First-principles data

Q: What does HSE06 give for wurtzite GaN with 16.7% Sc on the cation sublattice (stress-free, one quasi-random Ga40Sc8N48 cell)?
A: The lattice constant a is 3.242 angstrom and the c-axis lattice constant is 5.201 angstrom.

Q: What does RPBE//rev-vdW-DF2 give for SiH3F adsorbed on the Mo(110) surface (remark: the same calculation in rev-vdW-DF2 missed its lab check)?
A: The adsorbate binding energy (negative = attractive) is -1.87 eV and the E_f [HF(g)/SiH4(g)/H2(g) reference] is -2.84 eV.

Task: estimate the r2SCAN result for an O atom (bonded to 2 In, 1 Ga and 1 Zn; to 2 In and 1 Ga without the defect; 3.02 Å from the defect) at an O vacancy holding one H (charge -1; as H on metal; the missing O was bonded to 2 In and 1 Ga; nearest metals Zn at 1.5 Å, In at 1.9 Å, Zn at 2.1 Å, Zn at 2.6 Å and Ga at 3.0 Å) in a-InGaZnO4 obtained at a quenching rate of 270 K ps⁻¹ (remark: not checked against measurements; a learned potential made the glass; metals trap two of the electrons, and in HSE06 such forms are almost never as stable as charge +1; includes a lasting rearrangement of the glass; without the cell's charged background, about 0.2 eV higher per unit of positive charge; with the core hole its sign may differ).
Answer: initial-state O 1s binding energy relative to the average for oxygen in the defect-free film 0.03 eV and initial-state O 1s core-level shift (CLS) from the same atom's binding energy in the pristine structure 0.29 eV

Q: What does r²SCAN + T-matrix and Boltzmann transport give for P-site Cl in cubic BP (charge +2, no free-carrier scattering) (remark: this method missed its lab check on dopants that give free carriers)?
A: The lattice thermal conductivity (LTC) with 1 × 10^17 defects/cm^3 at T = 300 K is 468 W/mK, the k_L (300 K, defect conc. 1e18 cm⁻³) is 442 W/mK, the k_L (300 K, defect conc. 1e19 cm⁻³) is 345 W/mK, the phononic thermal conductivity at 300 K with 1 × 10²⁰ defects per cubic centimeter is 171 W/mK and the 300 K lattice thermal conductivity at a defect density of 1E21 cm-3 is 60.6 W/mK.

Task: estimate the scalar-relativistic MP2 result for an isolated system of one neutral manganese atom and one neutral bromine atom (lowest electronic state found, relative to the separate atoms) (remark: not checked against measurements).
Answer: potential energy of interaction with the atoms 2 Å apart -2.049 eV

Task: estimate the r²SCAN molecular dynamics result for one impact of a neutral 14 eV Ar atom on graphite(0001) slab (incident at 60° from the normal, on a line that passes 1.80 Å from C at the top and 0.95 Å from C at the top, slab at 0 K, depths below the host's highest atom, negative above it) (remark: one trajectory, not a mean).
Answer: kinetic energy of the projectile at t = 49.2 fs 9.98 eV, kinetic energy of the projectile at t = 51.1 fs 9.75 eV, kinetic energy of the projectile at t = 70.2 fs 9.59 eV, kinetic energy of the projectile at t = 89.4 fs 9.60 eV, kinetic energy of the projectile at t = 108.4 fs 9.65 eV and kinetic energy of the projectile at t = 127.5 fs 9.64 eV

Task: estimate the transition-state theory on optB88-vdW//r²SCAN+rVV10 result for the reaction O-H* + RuO4 → O-RuO3(OH)* at a full inhibitor layer of (dimethylamino)trimethylsilane (bound by SiMe3(NMe2) + H* → SiC3H9* + C2H7N; 2.8 per nm²) on amorphous SiO2 surface with an OH density of 4.1 nm⁻² (1.45 nm² cell, gas at 10 Pa) (remark: not checked against measurements; one patch of a glass that a learned potential made; the slab has a lower form; with estimated vibrations).
Answer: log10(k/s⁻¹) from the adsorbed state at 250 °C -5.7

Task: estimate the scalar-relativistic r²SCAN result for an isolated system of one neutral silicon atom and one neutral lanthanum atom (lowest electronic state found).
Answer: HOMO level at 0.6 Å separation -3.46 eV, HOMO level at 0.7 Å separation -4.24 eV, HOMO level at 0.8 Å separation -4.22 eV, HOMO level at 0.9 Å separation -4.07 eV, HOMO level at 1 Å separation -3.23 eV and HOMO level at 1.1 Å separation -3.72 eV

Q: What does ωB97M-V//ωB97X-D3(BJ) give for gaseous Ga(OMe)3 (name: trimethoxogallium) (remark: not checked against measurements)?
A: The vertical IE is 10.21 eV, the ionization energy (adiabatic, cation rearranged) is 8.88 eV, the AEA is 0.73 eV and the anion vertical detachment energy is 1.96 eV.

Q: What does r²SCAN-D4//ωB97X-D3(BJ) give for gaseous TiCpMe⁻ (quartet, anion of: (cyclopentadienyl)(methyl)titanium) (remark: the doublet is spin-contaminated, so the true gap may differ much; a ground state's spin is unsure; more diffuse functions might bind the anion more)?
A: The electronic spin-state splitting E_doublet − E_quartet is 0.23 eV.

Task: estimate the PBE0-D3(BJ)//ωB97X-D3(BJ) result for the gas-phase dissociation Mo(NtBu)Cl → Mo(NtBu) + Cl (remark: not checked against measurements; a ground state's spin is unsure).
Answer: D_0 5.27 eV

Q: What does rev-vdW-DF2//r²SCAN+rVV10 give for an inhibitor layer of (dimethylamino)trimethylsilane (bound by SiMe3(NMe2) → SiC3H9* + C2H6N*) on unpassivated a-HfO2 slab without adsorbates (1.19 nm² cell) (remark: r2SCAN+rVV10 missed its lab check on layers' densities and losses; one more molecule would fit; one patch of a glass that a learned potential made; sensitive to the site)?
A: The saturation packing density, limited by available sites or by a loss of over 0.8 eV in energy gain relative to the first molecule is 0.8 molecules per nm².

Task: estimate the optB88-vdW//rev-vdW-DF2 result for the reaction SiFCH3* → SiCH3* + F* on Si-terminated tetragonal MoSi2(112) (remark: the same calculation in rev-vdW-DF2 missed its lab check).
Answer: activation energy (E_a) relative to the adsorbed reactant state 0.71 eV

Task: estimate the r2SCAN result for an In atom (bonded to 6 O; 3.35 Å from the defect) at an O vacancy holding two H (charge 0; as two H on metals; the missing O was bonded to 2 In and 1 Zn; nearest metals Zn at 1.9 Å, In at 2.0 Å, In at 2.1 Å, In at 3.1 Å and In at 3.4 Å) in a-InZnO (In:Zn = 1:1) (remark: such values missed their lab check, which had only other elements; a learned potential made the glass; includes a lasting rearrangement of the glass).
Answer: quadrupole coupling constant C_Q of ¹¹⁵In -161 MHz and electric field gradient asymmetry parameter 0.88

Task: estimate the a mean-field microkinetic model on optB88-vdW//rev-vdW-DF2 (worse than guessing on published processes) result for thermal ALD of Al3Ti on Al-terminated Al3Ti(110) from Ti(N(CH3)2)3Cp, then AlCl3, then H2 (doses: 10 Pa for 2 s then 100 Pa for 10 s then 100 Pa for 10 s, with 5 s purges) (remark: this model missed its lab check; the model has no sink for the precursor's carbon, so any that stays limits growth; saturation is unsure, as dense layers rebuild the surface; no growth of Al3Ti, with solid TiC favoured; that may be false, as this functional puts deposition too far uphill; not yet steady).
Answer: net growth per cycle of aluminum at a deposition temperature of 200 °C -0.028 atoms/nm² and net growth per cycle of titanium at a deposition temperature of 200 °C -0.0092 atoms/nm²

Q: What does PBEsol give for Nb- and N-doped o-ZrO2 (Pca2₁), Nb on 3.12% of cation sites and N on 1.56% of anion sites (stress-free, one quasi-random Zr31NbO63N cell, single domain, axis 1 the long one and 3 along the polarization as counted from fluorite) (remark: not checked against measurements)?
A: The piezo coefficient d33 is -2.2 pm/V, the piezo coefficient d31 is -2.8 pm/V, the piezo coefficient d32 is -3.2 pm/V, the piezo coefficient d15 is -3.6 pm/V, the piezo coefficient d24 is 10.1 pm/V and the effective piezoelectric coefficient d33,f of a clamped film along c is -4.19 pm/V.